Computed values

Q: What does HSE03 give for the neutral Ge self-interstitial in ordered BaAg₂Sn₁.₅Ge₀.₅ (space group P-4m2) (supercell size: 30 atoms)?
A: The electronic DOS in a window of about ±0.4 eV centered on the Fermi energy is 0.389 states/eV per atom.

Q: What does r2SCAN+SOC give for a neutral Hf antisite on the Pd site (site 3 of 4) in Pd₉Hf₂La (space group P4/mmm) (supercell size: 24 atoms)?
A: The electronic DOS in a window of about ±0.4 eV centered on the Fermi energy is 0.407 states/eV per atom.

Task: estimate the vdW-DF3-opt1 result for Sn substituting for Mg in Ba3MgO (space group Pm-3m) (1 in 8).
Answer: electronic DOS in a window of about ±0.4 eV centered on the Fermi energy 0.895 states/eV per atom

Q: What does DFT (r2SCAN) give for Ge-site As in AuBaGe (space group P2₁3) (1-in-8 replacement)?
A: The electronic DOS in a window of about ±0.4 eV centered on the Fermi energy is 0.439 states/eV per atom.